Computed values

1. tetragonal Ba4Si3GeN8 in P-4: DFT (PBEsol) (remark: doubtful: the cell and its end members may not have kept one structure) energy of mixing from BaSiN2 and BaGeN2 in the I-42d structure 10.70 meV/atom